Calculated properties

With r2SCAN, we obtain for CaGa2N4Si (I-42m, tetragonal) an electron density of states mass of 0.24 m_e, an effective density of conduction states at 300 K of 3e+18 per cm³, a distance to the next conduction band of 1.25 eV, a hole mass of 1.1 m_e, a hole density of states mass of 1.7 m_e and an effective density of valence states at 300 K of 5.7e+19 per cm³. With r²SCAN+rVV10, we obtain for NaTl2PaS4 (sodium thallium protactinium sulfide) (P2/m, monoclinic) an electron density of states mass of 4.0 m_e, an effective density of conduction states at 300 K of 2e+20 per cm³, a distance to the next conduction band of 0.08 eV, a hole mass of 0.76 m_e, a hole density of states mass of 1.0 m_e and an effective density of valence states at 300 K of 2.6e+19 per cm³. Calculations on CuCo(SO4)2 (P21/c) with r²SCAN+U yield an electron density of states mass of 12 m_e, an effective density of conduction states at 300 K of 1e+21 per cm³, a distance to the next conduction band of its spin of 2.14 eV, a hole mass of 3.6 m_e, a hole density of states mass of 4.5 m_e and an effective density of valence states at 300 K of 2.4e+20 per cm³. Calculations on AsCs4H (C2/c, monoclinic) with r²SCAN+rVV10 yield an electron density of states mass of 0.42 m_e, an effective density of conduction states at 300 K of 6.9e+18 per cm³, a distance to the next conduction band of 0.46 eV, a hole mass of 3.5 m_e, a hole density of states mass of 5.5 m_e and an effective density of valence states at 300 K of 3.3e+20 per cm³. Calculations on C3HAg2N3O3 (C2/c, monoclinic) with r²SCAN+rVV10 yield an electron density of states mass of 3.6 m_e, an effective density of conduction states at 300 K of 1.7e+20 per cm³, a distance to the next conduction band of 0.26 eV, a hole mass of 2.4 m_e, a hole density of states mass of 4.7 m_e and an effective density of valence states at 300 K of 2.6e+20 per cm³. With r²SCAN+rVV10, we obtain for C13H11F6N4P (P21/m, monoclinic) an electron density of states mass of 18 m_e, an effective density of conduction states at 300 K of 1.9e+21 per cm³, a distance to the next conduction band of 0.00 eV, a hole mass of 3.2 m_e, a hole density of states mass of 5.7 m_e and an effective density of valence states at 300 K of 3.4e+20 per cm³. Calculations on Li2NiZrO4 (I-4m2) with r²SCAN+U yield an electron density of states mass of 2.7 m_e, an effective density of conduction states at 300 K of 1.1e+20 per cm³, a distance to the next conduction band of its spin of 0.53 eV, a hole mass of 1.4 m_e, a hole density of states mass of 1.9 m_e and an effective density of valence states at 300 K of 6.8e+19 per cm³. With r2SCAN, we obtain for CsIMnO6 (P312, trigonal) an electron density of states mass of 3.4 m_e, an effective density of conduction states at 300 K of 1.6e+20 per cm³, a distance to the next conduction band of its spin of 0.37 eV, a hole mass of 48 m_e, a hole density of states mass of 21 m_e and an effective density of valence states at 300 K of 2.4e+21 per cm³.